Computed values

Formula & Symmetry & Theory & Result \\
\hline
UCrBiO6 & P-31c, No. 163 & HSE06 hybrid DFT & max abs(m) in Cr atomic spheres 2.43 μB \\
KBaFe$_{2}$Cl$_{8}$ & P$\bar{1}$ & r²SCAN+U+rVV10 & d$_{NN}$(Fe–Cl) 2.25 Å; d$_{NN}$(K–Cl) 3.14 Å; d$_{NN}$(Ba–Cl) 3.15 Å \\
Nb14WRh & Cmmm & r2SCAN meta-GGA & Nb 4d orbital occupancy per atom 4.2; occupied Nb 4d band center relative to the Fermi level -1.78 eV; W 5d orbital occupancy per atom 5.0; occupied W 5d band center relative to the Fermi level -1.98 eV; Rh 4d orbital occupancy per atom 8.1; occupied Rh 4d band center relative to the Fermi level -3.21 eV \\
Ba3Ag3In2 & Cmcm & r2SCAN meta-GGA & product of resistivity and electron mean free path along the least favourable axis 37.8 ×10⁻¹⁶ Ω m² \\
TlCuMnTe$_{2}$Se & P2$_{1}$/m & r²SCAN+rVV10 & formation energy per atom -0.39 eV/atom \\
MnNi$_{4}$In & F$\bar{4}$3m & r2SCAN meta-GGA & net spin moment 0.95 μB/atom \\
Ba3TeO6 & Fm-3m & r2SCAN meta-GGA & energy separation between the two highest valence bands 0.00 eV \\
Sr$_{3}$La$_{2}$UN$_{6}$ & C2/m & r2SCAN meta-GGA & calculated bandgap energy 1.39 eV \\
Pb2CrUO6 & C2/m & r²SCAN+U & conduction-band effective mass 0.35 m0 \\
ZrNb$_{2}$Ir & F$\bar{4}$3m & r2SCAN meta-GGA & calculated bandgap energy 0.00 eV \\
ScTi$_{2}$Ru & Immm & r2SCAN meta-GGA & CIELAB lightness 81; CIE a* -4; b* 6; chroma in the CIE L*a*b* colour space 7 \\
V$_{3}$O$_{5}$F & Pm & r²SCAN+U & bulk-to-shear modulus ratio 2.14; speed of longitudinal sound waves 8.50 km s⁻¹; shear sound velocity 4.56 km s⁻¹; v$_{m}$ 5.09 km s⁻¹; Debye temp. 699 K; minimum lattice thermal conductivity κ$_{min}$ 2.1 W/(m K) \\